Q: What does HSE06 hybrid DFT give for the Cu<sub>Zn</sub>-F<sub>O</sub> associate in wurtzite ZnO (charge +1, spin 1/2, about Cs symmetry, nucleus: Zn with 4 O at 1.96 to 2.00 Å, 3.1 Å from the atom with the most spin, mean of 2 alike)?
A: The quadrupole coupling constant of ⁶⁷Zn is 4.68 MHz, the asymmetry of the EFG tensor is 0.52, the N↑ − N↓ in the atom's Voronoi cell is 0.000 electrons and the d-orbital spin population in the atom's PAW sphere is 0.001 electrons.